Calculated properties

PBE0-D3(BJ) predicts that the gas-phase reaction MoO2Cl2 → MoO2Cl + Cl has a reactant Mo-Cl distance to the leaving group of 2.246 Å, a cumulative Wiberg-Mayer bond order of the leaving ligand to the remaining fragment of 0.85, a k_rel (relaxed force constant) of the bond undergoing dissociation of 282 N/m, a net Bader charge on the leaving group in the reactant of -0.49 e and a D_e to unrelaxed fragments of 430 kJ mol⁻¹.

PBE0-D3(BJ) predicts that the gas-phase reaction MoCl2(NH2)3 → MoCl(NH2)3 + Cl has a reactant Mo-Cl distance to the leaving group of 2.335 Å, a cumulative Wiberg-Mayer bond order of the leaving ligand to the remaining fragment of 0.73, a k_rel (relaxed force constant) of the bond undergoing dissociation of 178 N/m, a net Bader charge on the leaving group in the reactant of -0.58 e and a D_e to unrelaxed fragments of 390 kJ mol⁻¹.